Computed values

r2SCAN gives La4N2O3 (C2/m, No. 12) a valence-band separation Ev1 − Ev2 of 0.06 eV.